Calculated properties

Within ωB97M-V//ωB97X-D3(BJ), gaseous CH2FC (remark: not checked against measurements) is found to have an adiabatic electron affinity (the anion is in loosely held pieces) of 4.50 eV.
Within CCSD(T)//ωB97X-D3(BJ), gaseous COF2 (name: carbonyl fluoride) (remark: not checked against measurements) is found to have an adiabatic electron affinity of -0.01 eV and an anion vertical detachment energy of 1.90 eV.
gaseous AuCl(PH3) (name: chloro(phosphine)gold) was studied in r²SCAN-D4//ωB97X-D3(BJ) (remark: not checked against measurements; the ion may have a lower form), where its adiabatic electron affinity equals 0.45 eV and its anion vertical detachment energy equals 1.59 eV.
Within PBE0-D3(BJ)//ωB97X-D3(BJ), gaseous SiHCl3 (name: trichlorosilane (TCS)) (remark: this method's mean absolute error is over its lab check's limit) is found to have an adiabatic electron affinity of 0.57 eV.
gaseous BH2(SMe2) (name: (dimethyl sulfide)dihydridoboron) was studied in ωB97M-V//ωB97X-D3(BJ) (remark: not checked against measurements), where its adiabatic electron affinity (the anion is in loosely held pieces) equals 1.53 eV.
gaseous WHF3 (name: trifluorohydridotungsten) was studied in ωB97M-V//ωB97X-D3(BJ) (remark: not checked against measurements; a ground state's spin is unsure), where its adiabatic electron affinity equals 1.48 eV and its anion vertical detachment energy equals 2.57 eV.
Within ωB97M-V//ωB97X-D3(BJ), gaseous Mo(NCMe)2 (name: bis(acetonitrile)molybdenum) (remark: not checked against measurements; spin-contaminated) is found to have an adiabatic electron affinity of 0.45 eV and an anion vertical detachment energy of 1.50 eV.
Within CCSD(T)//ωB97X-D3(BJ), gaseous SnH2Me2 (name: dihydridodimethyltin) (remark: not checked against measurements; the ion is at best metastable) is found to have an adiabatic electron affinity of -0.71 eV and an anion vertical detachment energy of 0.59 eV.
Within r²SCAN-D4//ωB97X-D3(BJ), gaseous Li(OAc) (name: (acetato)lithium) (remark: not checked against measurements; more diffuse functions might bind the anion more) is found to have an adiabatic electron affinity of 0.20 eV and an anion vertical detachment energy of 0.21 eV.
Within PBE0-D3(BJ)//ωB97X-D3(BJ), gaseous TaBr (name: tantalum monobromide) (remark: not checked against measurements; a ground state's spin is unsure) is found to have an adiabatic electron affinity of 1.37 eV.
Within ωB97M-V//ωB97X-D3(BJ), gaseous InMe2(Me-amd) (name: (N,N'-dimethylacetamidinato)dimethylindium) (remark: not checked against measurements; the ion is at best metastable) is found to have an adiabatic electron affinity (the anion is rearranged) of -0.37 eV and an anion vertical detachment energy (the anion is rearranged) of 1.79 eV.
gaseous CH3C(CH)(CH3)2 was studied in ωB97M-V//ωB97X-D3(BJ) (remark: not checked against measurements; a ground state's spin is unsure), where its adiabatic electron affinity equals 0.69 eV.
Within CCSD(T)//ωB97X-D3(BJ), gaseous Mo(NH2)4 (name: tetraamidomolybdenum) (remark: not checked against measurements; a ground state's spin is unsure) is found to have an adiabatic electron affinity of 0.24 eV and an anion vertical detachment energy of 0.81 eV.
Within PBE0-D3(BJ)//ωB97X-D3(BJ), gaseous HfCp2F2 (name: bis(cyclopentadienyl)difluorohafnium) (remark: not checked against measurements; more diffuse functions might bind the anion more; the ion is at best metastable; a dipole-bound anion wouldn't show in this basis) is found to have an adiabatic electron affinity of -0.16 eV.
gaseous HfCp2H (name: bis(cyclopentadienyl)hydridohafnium) was studied in r²SCAN-D4//ωB97X-D3(BJ) (remark: not checked against measurements; a ground state's spin is unsure; more diffuse functions might bind the anion more), where its adiabatic electron affinity equals 0.32 eV and its anion vertical detachment energy equals 0.36 eV.
Within CCSD(T)//ωB97X-D3(BJ), gaseous CF3OCH3 (name: methyl trifluoromethyl ether) (remark: not checked against measurements) is found to have an adiabatic electron affinity (the anion is in loosely held pieces) of 0.50 eV and an anion vertical detachment energy (the anion is in loosely held pieces) of 5.66 eV.
Within PBE0-D3(BJ)//ωB97X-D3(BJ), gaseous Mo(iPrCp)2H2 (name: dihydridobis(isopropylcyclopentadienyl)molybdenum) (remark: not checked against measurements; the ion is at best metastable) is found to have an adiabatic electron affinity of -0.49 eV and an anion vertical detachment energy of 0.65 eV.
Within ωB97M-V//ωB97X-D3(BJ), gaseous CuCl(CNMe) (name: chloro(methyl isocyanide)copper) (remark: not checked against measurements) is found to have an adiabatic electron affinity of 0.48 eV and an anion vertical detachment energy of 1.27 eV.
gaseous AlMe(NMe2)2 (name: bis(dimethylamido)(methyl)aluminium) was studied in ωB97M-V//ωB97X-D3(BJ) (remark: not checked against measurements; the ion is at best metastable), where its adiabatic electron affinity equals -0.35 eV and its anion vertical detachment energy equals 0.54 eV.
Within PBE0-D3(BJ)//ωB97X-D3(BJ), gaseous PH2(SMe) (name: (methanethiolato)phosphine) (remark: not checked against measurements; the ion is at best metastable) is found to have an adiabatic electron affinity of -0.13 eV and an anion vertical detachment energy of 1.24 eV.
gaseous MoCpH(CO) (name: carbonyl(cyclopentadienyl)hydridomolybdenum) was studied in B2GP-PLYP-D3(BJ)//ωB97X-D3(BJ) (remark: not checked against measurements; a ground state's spin is unsure), where its adiabatic electron affinity equals 1.38 eV and its anion vertical detachment energy equals 1.88 eV.
gaseous HOCO (name: hydroxyformyl radical) was studied in PBE0-D3(BJ)//ωB97X-D3(BJ) (remark: this method's mean absolute error is over its lab check's limit), where its adiabatic electron affinity equals 1.28 eV.
Within ωB97M-V//ωB97X-D3(BJ), gaseous C2H3Cl4Si2 (SMILES Cl[Si]1(Cl)[CH][Si](Cl)(Cl)C1) (remark: not checked against measurements) is found to have an adiabatic electron affinity of 3.27 eV.
gaseous ZnEt2(NH3) (name: amminediethylzinc) was studied in r²SCAN-D4//ωB97X-D3(BJ) (remark: not checked against measurements; more diffuse functions might bind the anion more; the ion is at best metastable; a dipole-bound anion wouldn't show in this basis), where its adiabatic electron affinity (the anion is in loosely held pieces) equals -0.45 eV.